[DFT (PBEsol)] NiTi [P21/m, #11]: density of states within about 0.2 eV of the Fermi energy = 0.690 states/eV per atom, average vF = 2.093 10⁵ m/s
[PET-OMat-S (machine-learned potential)] MgCd2STeSe [C2/c, #15]: cell volume per atom = 24.1 Å³/atom